{"formula": "Ta substituting for Si at the (113) twin boundary in C54 TiSi2", "case": "1.4 solute atoms per nm², with a the shortest axis and c the longest", "xc": "RPBE", "remark": "not checked against measurements", "segregation energy from the same sort of site in bulk TiSi2 (negative if bound) (most stable site) [eV]": -1.85}
{"formula": "a-SiO2 surface at a coverage of 4.1 OH/nm²", "case": "band of the N-C stretch of CH2 bonded to C and N (mixed with the N-C stretch of CH3 bonded to N; one mode per cell) at the reacting site before the step O-H* + (O)2Hf(NEtMe)2* → (O)3Hf(NEtMe)* + HNEtMe (earlier: Hf(NEtMe)4 binds at O-H and loses NEtMe as HNEtMe, then the grafted group loses NEtMe as HNEtMe to another O-H), 1.5 nm² cell", "xc": "r²SCAN+rVV10", "remark": "not checked against measurements; one small patch, and a learned potential made the glass", "infrared intensity (per cell, field normal to the surface) [km/mol]": 0.6}
{"formula": "amorphous indium gallium zinc oxide with an atomic ratio of In:Ga:Zn = 3:1:1", "case": "In atom (bonded to 6 O; 2.93 Å from the defect) at an O vacancy holding two H (charge 0; as two H on metals; the missing O was bonded to 2 In and 1 Ga; nearest metals In at 1.8 Å, Ga at 2.0 Å, In at 2.9 Å, Zn at 3.1 Å and In at 3.3 Å)", "xc": "r²SCAN", "remark": "not checked against measurements; a learned potential made the glass; includes a lasting rearrangement of the glass; with the core hole its sign may differ", "initial-state In 1s binding-energy shift (relative to its element's mean in the defect-free film) [eV]": 0.65, "initial-state In 1s binding-energy shift (relative to the same atom without the defect) [eV]": 0.34}
{"formula": "bixbyite In2O3", "sg": "Ia-3", "case": "Au_{In}, on the In site with 6 O neighbours at a mean 2.19 Å, net spin 1 μB at charge +1 and 0 μB at charge 0, in a metastable form at charge +1", "xc": "HSE", "remark": "one charge is never the lowest (negative U); such barriers missed their lab check, and real ones can be far lower", "classical capture barrier from the configuration-coordinate curves (electron capture at charge +1) [eV]": 0.04, "Marcus capture barrier (electron capture at charge +1) [eV]": 0.08}
{"formula": "a free-standing (101) film of 12 cation layers cut from polar orthorhombic (Pca21) ZrO2", "case": "polar axis c, bare, faces named by its polarization as cut", "xc": "r²SCAN+rVV10", "remark": "not checked against measurements; the film left that phase as it relaxed, and what it became depends on the search", "spacing between cation layers 1 and 2 (counted from the polarization's positive face) [Å]": 1.332, "spacing between cation layers 3 and 4 (counted from the polarization's positive face) [Å]": 1.527, "spacing between cation layers 4 and 5 (counted from the polarization's positive face) [Å]": 2.088, "spacing between cation layers 5 and 6 (counted from the polarization's positive face) [Å]": 1.581, "spacing between cation layers 6 and 7 (counted from the polarization's positive face) [Å]": 2.066}
{"formula": "amorphous indium gallium zinc oxide with an atomic ratio of In:Ga:Zn = 4:1:1", "case": "O atom (neighbours Zn at 1.96 Å (which has 4 O), In at 2.11 Å (5 O), In at 2.15 Å (4 O), In at 2.40 Å (5 O); 2.64 Å from the defect) at an O vacancy holding two H (charge 0; as two H on metals; the missing O was bonded to 3 In and 1 Zn; nearest metals In at 2.2 Å, Zn at 2.2 Å, In at 2.3 Å, In at 2.5 Å and Ga at 3.2 Å)", "xc": "HSE06 ΔSCF on r²SCAN geometries", "remark": "not checked against measurements; a learned potential made the glass", "core-level O 1s binding-energy shift (relative to its element's mean in the defect-free film) [eV]": 0.05}
{"formula": "Zr(NH2)3Cl + NH3 → Zr(NH2)4 + HCl (gas-phase protonolysis)", "xc": "ωB97X-D3(BJ)", "Zr-Cl distance (reacting bond in the first reactant) [Å]": 2.39, "Zr-Cl Mayer bond order (reacting bond in the first reactant)": 0.95, "Hirshfeld charge on the Zr in the first reactant [e]": 0.74, "H-N distance (reacting bond in the second reactant) [Å]": 1.01, "H-N Mayer bond order (reacting bond in the second reactant)": 1.00}
{"formula": "reaction Al(CH3)2Cl* → Al(CH3)Cl* + CH3* on the Al/Co termination of CoAl(110) precovered by PF3 at 3.3 per nm²", "case": "0.91 nm² cell", "xc": "harmonic transition-state theory on rev-vdW-DF2", "remark": "this method missed its lab check on clean surfaces' barriers; may be too fast, as any rise to the separated fragments isn't counted", "log10 of the reaction probability per collision from the gas (300 °C, if the layer doesn't block it)": 0.0}